Calculated properties

At the rVV10 level, monoclinic Te4As3PSe2 (space group No. 8) shows a mean bond length between the Se site and its 6 nearest neighbours of 2.904 Å.
According to DFT-HSE06, monoclinic SnPbMg2Se4 (space group No. 10) has a mean bond length between the Se site and its 6 nearest neighbours of 2.906 Å.
According to DFT-PBEsol, Y4SeTe5 (space group C2/m) has a mean bond length between the Se site and its 6 nearest neighbours of 2.994 Å.
At the DFT-r2SCAN level, monoclinic Sc3Y3AsSe5 (space group No. 8) shows a mean bond length between the Se site and its 6 nearest neighbours of 2.839 Å.
According to DFT-r2SCAN, monoclinic In3YLa2Se6 (space group No. 12) has a mean bond length between the Se site and its 6 nearest neighbours of 3.149 Å.
According to r2SCAN+D3(BJ), monoclinic ZrSeS4 (space group No. 10) has a mean bond length between the Se site and its 6 nearest neighbours of 2.509 Å.